Simulation summary

Calculations on Ca6In5N (space group R-3c) with r2SCAN yield a DOS at E_F of 0.46 per eV per atom.